{"formula": "bare Nb(110) following fluorine adsorption, 13.0 × 10¹⁴ cm⁻² F added", "case": "removal of one surface atom as Nb(g), 0.92 nm² surface cell", "xc": "rev-vdW-DF2//r²SCAN+rVV10", "remark": "not checked against measurements; an upper bound", "energy of removal at the most favourable site found, using surface ligands where any are needed [eV]": 9.24}
{"formula": "initially clean Si(111)-(2×2) adatom–rest-atom surface after adsorption of 15.6 Cl atoms per nm²", "case": "removal of one surface atom as SiCl4(g), 1.53 nm² surface cell", "xc": "rev-vdW-DF2//r²SCAN+rVV10", "remark": "not checked against measurements; a rebuilt layer, which a real surface needn't reach; an upper bound", "energy of removal at the most favourable site found, using surface ligands where any are needed [eV]": 1.39}